Simulation summary

HfAu in P4/nmm by r2SCAN → Hf 5d orbital occupancy per atom 3.1, occupied Hf 5d band center relative to the Fermi level -2.12 eV, Au 5d orbital occupancy per atom 9.5, occupied Au 5d band center relative to the Fermi level -5.27 eV
Sc₂TiZn in P4/mmm by r2SCAN → Sc 3d orbital occupancy per atom 2.0, occupied Sc 3d band center relative to the Fermi level -1.13 eV, Ti 3d orbital occupancy per atom 2.9, occupied Ti 3d band center relative to the Fermi level -0.76 eV, Zn 3d orbital occupancy per atom 9.9, occupied Zn 3d band center relative to the Fermi level -7.12 eV
Lu3Ni6Si2 in Im-3m by r2SCAN → Si 3p orbital occupancy per atom 3.1, occupied Si 3p band center relative to the Fermi level -4.10 eV
Cs4Au7Sn2 in R-3m by r2SCAN → Sn 5p orbital occupancy per atom 3.1, occupied Sn 5p band center relative to the Fermi level -2.83 eV
Nb₆MnRu₅ in Immm by r2SCAN → Nb 4d orbital occupancy per atom 4.1, occupied Nb 4d band center relative to the Fermi level -3.19 eV, Mn 3d orbital occupancy per atom 5.8, occupied Mn 3d band center relative to the Fermi level -2.07 eV, Ru 4d orbital occupancy per atom 7.2, occupied Ru 4d band center relative to the Fermi level -3.42 eV
ordered Ta₃Ga₀.₅Al₀.₅ in R3̄ by r2SCAN → Al 3p orbital occupancy per atom 2.4, occupied Al 3p band center relative to the Fermi level -2.95 eV
La₃Co₂Ge₂ in Immm by r2SCAN → Ge 4s orbital occupancy per atom 1.4, occupied Ge 4s band center relative to the Fermi level -8.38 eV, Ge 4p orbital occupancy per atom 3.1, occupied Ge 4p band center relative to the Fermi level -2.16 eV
InGeTe₃ in R3̄ by r2SCAN+rVV10 → In 5s orbital occupancy per atom 1.1, occupied In 5s band center relative to the valence band maximum -5.48 eV, In 5p orbital occupancy per atom 1.8, Ge 4s orbital occupancy per atom 1.4, occupied Ge 4s band center relative to the valence band maximum -9.09 eV, Ge 4p orbital occupancy per atom 2.5
Rb₃Cu₂MnBr₈ in P3̄m1 by r2SCAN+U+rVV10 → Br 4p orbital occupancy per atom 5.6, occupied Br 4p band center relative to the Fermi level -2.61 eV
FeZr₆N₄ in Cmcm by r2SCAN → Fe 3d orbital occupancy per atom 6.8, occupied Fe 3d band center relative to the Fermi level -2.00 eV, Zr 4d orbital occupancy per atom 2.7, occupied Zr 4d band center relative to the Fermi level -3.03 eV, N 2p orbital occupancy per atom 4.1, occupied N 2p band center relative to the Fermi level -5.07 eV
CrTa₄Te₄ in Pbam by r2SCAN+rVV10 → Cr 3d orbital occupancy per atom 5.1, occupied Cr 3d band center relative to the Fermi level -2.41 eV, Ta 5d orbital occupancy per atom 4.0, occupied Ta 5d band center relative to the Fermi level -2.72 eV, Te 5s orbital occupancy per atom 1.8, occupied Te 5s band center relative to the Fermi level -11.64 eV
Cs₂Rb₃TlF₆ in C2/m by r2SCAN → Cs 5p orbital occupancy per atom 5.9, occupied Cs 5p band center relative to the valence band maximum -6.14 eV, Rb 4p orbital occupancy per atom 6.0, occupied Rb 4p band center relative to the valence band maximum -8.45 eV, Tl 6s orbital occupancy per atom 1.8, occupied Tl 6s band center relative to the valence band maximum -2.56 eV
Li₂PdAl in F4̄3m by r2SCAN → Pd 4d orbital occupancy per atom 9.5, occupied Pd 4d band center relative to the Fermi level -3.42 eV, Al 3p orbital occupancy per atom 2.5, occupied Al 3p band center relative to the Fermi level -2.35 eV
Li₂Th(AsO₄)₂ in P2₁/c by r2SCAN → As 4p orbital occupancy per atom 1.2, occupied As 4p band center relative to the valence band maximum -4.20 eV, O 2p orbital occupancy per atom 4.9, occupied O 2p band center relative to the valence band maximum -1.89 eV
C₇H₆Cl₂O₃S in P1̄ by r2SCAN+rVV10 → C 2p orbital occupancy per atom 2.5, occupied C 2p band center relative to the valence band maximum -5.78 eV, H 1s orbital occupancy per atom 0.6, occupied H 1s band center relative to the valence band maximum -6.30 eV, O 2p orbital occupancy per atom 4.6, occupied O 2p band center relative to the valence band maximum -4.78 eV
Fr₂MoOF₅ in I4mm by r2SCAN+U → Mo 4d orbital occupancy per atom 3.3, occupied Mo 4d band center relative to the valence band maximum -4.55 eV, O 2p orbital occupancy per atom 4.6, occupied O 2p band center relative to the valence band maximum -3.21 eV, F 2p orbital occupancy per atom 5.6, occupied F 2p band center relative to the valence band maximum -3.76 eV